Zr$_2$NiAl$_5$ (space group Pbam) | r²SCAN | interband ε$_2$ at 3 eV: 17 | interband ε$_2$ at 5 eV: 12
C$_{16}$H$_{22}$N$_2$O$_5$ (space group P1) | r²SCAN+rVV10 | Bader volume averaged over C sites: 8.5 Å3 | Bader volume averaged over H sites: 5.9 Å3 | Bader volume averaged over O sites: 16.4 Å3 | Bader volume averaged over N sites: 13.6 Å3
PtS$_2$ (space group Pbca) | HSE06 | calculated direct gap E$_g$^dir: 2.30 eV | calculated band gap in the presence of spin-orbit coupling: 1.86 eV | calculated minimum vertical band gap in the presence of SOC: 2.21 eV; vs measured: PtS2 (P-3m1): band gap = 0.95 eV (layer-type structure)
Ca$_3$Ni$_7$B$_2$ (space group R-3m) | r²SCAN | Fermi-level DOS projected onto Ca 3d orbitals (per eV per Ca atom): 0.13 | Fermi-level DOS projected onto Ni 3d orbitals (per eV per Ni atom): 0.17 | Fermi-level DOS projected onto B 2p orbitals (per eV per B atom): 0.18